Simulation summary

crystal  space group  case  lab value  theory  remark  result
C  Cmcm, No. 63  -  C (diamond, Fd-3m): highest zone-centre phonon = 1331 cm⁻¹ (Raman)  CHGNet 0.3.0 (machine-learned potential)  without LO-TO splitting  highest zone-center phonon frequency 1204 cm⁻¹
RuCoIrSi6  Imm2, No. 44  -  -  r²SCAN  -  density of states within about 0.2 eV of the Fermi level 0.288 states/eV per atom
Sc3InGaN5  I4mm  +1% uniaxial strain along [001]  -  PBE0  -  calculated band gap 2.21 eV
Ta2NbWO8  C2/m, No. 12  biaxial ε_∥ = +1.2%, (001) plane  -  PET-OMat-S (machine-learned potential)  doubtful: it relaxed to a cell whose proportions differ from the given one's by over 8%  volume 12.4 Å³ per atom
Ce2GaSb4As  I4mm, No. 107  -  -  r²SCAN  -  volume 24.7 Å³ per atom
CdZnO2  P3m1, No. 156  biaxial ε_∥ = +2%, (0001) plane  -  GGA-PBE  without LO-TO splitting  highest zone-center phonon frequency 492 cm⁻¹
SnGe3SSe3  Pm, No. 6  -  -  DFT-LDA  doubtful: it includes the strain energy of another functional's geometry  formation energy -0.28 eV per atom
TiReS4  -  isolated sheet  -  r²SCAN  -  work function 5.94 eV
Ga7P6As  R3m  +6.75% shear strain between [0001] and [1-100]  -  PET-MAD-S 1.6 (machine-learned potential)  -  energy relative to the unstrained cell 12.88 meV/atom; shear stress 3.045 GPa
Pb2NCl  R-3m, No. 166  -  -  PET-MAD-S 1.6 (machine-learned potential)  -  shear modulus (Hill average) 14.86 GPa; Young's modulus (Hill average) 41.13 GPa; elastic constant C11 77.45 GPa; elastic constant C12 46.94 GPa; elastic constant C13 46.42 GPa; elastic constant C33 98.99 GPa
B2 PdCu  Pm-3m, No. 221  -  -  GGA-PBEsol  -  mean Fermi velocity 3.713 10⁵ m/s
Mo5RuAl2  P-4m2, No. 115  biaxial ε_∥ = -0.8%, (110) plane  -  GGA-PBEsol  -  lattice constant a 4.887 Å; lattice constant c 4.877 Å; density 9.050 g/cm³; mean distance to the nearest neighbour 2.505 Å; shortest distance from Al to its first shell of neighbours 2.710 Å; longest distance from Al to its first shell of neighbours 2.750 Å
Sn2ZrTiO6  P4mm, No. 99  -  -  rSCAN  doubtful  mean electron effective mass 1.29 electron masses
Li3AsO4  Pmn2_1, No. 31  biaxial ε_∥ = +1%, (001) plane  -  GGA-PBE  -  hole mass (harmonic mean over directions) 2.946 m_e; energy relative to the unstrained cell 0.737 meV/atom; mean in-plane stress, positive in tension 1.365 GPa
SrPbHf2O6  P4/mmm  -  -  DFT-LDA  -  calculated band gap 3.10 eV
Cu5Cl3Br2  Immm  -  -  GFN1-xTB (tight binding)  -  elastic Debye temperature 267.3 K